Simulation summary

Crystal & Case & Method & Remark & Quadrupole coupling C_Q of ¹⁷O [MHz] \\
\hline
amorphous oxide of In and Zn in the atomic ratio 2:1 & O atom (bonded to 3 In and 1 Zn at 2.04 to 2.27 Å), defect-free, quenched sample 8 & HSE06 on r2SCAN geometries & such values missed their lab check; a learned potential made the glass & 2.42 \\